formula & symmetry & system & experiment & method & remark & result \\
\hline
Y$_2$ZrC$_3$ & P$\bar{3}$m1 & on the lattice of Y2ZrN3 & - & DFT (r2SCAN) & - & ⟨d$_{NN}$⟩ 2.358 angstrom; ⟨d⟩ from the C site to its 6 NNs 2.390 angstrom \\
W$_3$Pt & Pm$\bar{3}$n & on the lattice of Cr3Pt & - & DFT (PBEsol) & - & ⟨d$_{NN}$⟩ 2.374 angstrom; ⟨d⟩ from the W site to its 14 NNs 2.680 angstrom \\
C$_{22}$H$_{18}$N$_4$O$_6$S$_2$ & P2$_1$/c & +1.5% uniaxial strain along [100], other dimensions held & - & HSE06+D3 & - & ⟨d$_{NN}$⟩ 1.199 angstrom; minimum distance from O to its nearest neighbors 1.221 angstrom; longest O bond length in the first coordination shell 1.228 angstrom \\
Ti2Pt3S3Se7 & P3m1 & +5.4% shear strain between [11-20] and [1-100] & - & r²SCAN+D3(BJ) & - & ⟨d$_{NN}$⟩ 2.463 angstrom; minimum distance from Se to its nearest neighbors 2.467 angstrom; longest Se bond length in the first coordination shell 2.626 angstrom \\
B2 YbIn & - & - & a = 3.814 Å (CsCl type, 298 K) & DFT (r2SCAN) & doubtful & ⟨d$_{NN}$⟩ 3.266 angstrom; lattice parameter a 3.771 angstrom; ⟨d⟩ from the In site to its 8 NNs 3.266 angstrom \\
RbMgCuTe$_2$ & I$\bar{4}$m2 & +2% uniaxial strain along [110] & - & hybrid DFT (HSE06) & doubtful: the cell may not be fully relaxed & ⟨d$_{NN}$⟩ 2.975 angstrom; minimum distance from Mg to its nearest neighbors 2.762 angstrom \\
C4H6Cl10Ge4 & P-1 & on the lattice of C4H6Cl10Si4 & - & HSE06+D3 & - & ⟨d$_{NN}$⟩ 1.667 angstrom; ⟨d⟩ from the Ge site to its 4 NNs 2.062 angstrom \\
Cs2AgAuCl6 & I4/mmm & +2.4% uniaxial strain along [001], other dimensions held & - & DFT (PBEsol) & - & ⟨d$_{NN}$⟩ 2.600 angstrom; minimum distance from Cl to its nearest neighbors 2.328 angstrom; longest Cl bond length in the first coordination shell 2.371 angstrom \\
WP$_2$ & Cmc2$_1$ & +3.6% shear strain between [100] and [001] & - & DFT (r2SCAN) & - & ⟨d$_{NN}$⟩ 2.255 angstrom; minimum distance from P to its nearest neighbors 2.152 angstrom; longest P bond length in the first coordination shell 2.152 angstrom \\
TaVTi$_2$Se$_8$ & P$\bar{1}$ & on the lattice of TaVSn2Se8 & - & r²SCAN+rVV10 & - & ⟨d$_{NN}$⟩ 2.584 angstrom; ⟨d⟩ from the Ti site to its 6 NNs 2.603 angstrom \\
Ti$_5$Pt$_{11}$ & P4mm & on the lattice of Ti5Al11 & - & DFT (PBEsol) & - & ⟨d$_{NN}$⟩ 2.753 angstrom; ⟨d⟩ from the Pt site to its 12 NNs 2.804 angstrom \\
Zr$_2$Au$_4$Mg$_3$ & C2/m & on the lattice of Zr2Au4Zn3 & - & DFT (r2SCAN) & - & ⟨d$_{NN}$⟩ 2.698 angstrom; avg. 1NN shell distance (Mg site) 2.978 angstrom \\